DFT results

At the optB86b-vdW level, ordered Mg₀.₂₅Cd₀.₂₅Zn₀.₅S (Cm) (remark: doubtful: it includes the strain energy of another functional's geometry) shows an energy relative to the composition-weighted average of CdZnS₂ and MgZnS₂ in their Cm forms of 1.012 meV per atom.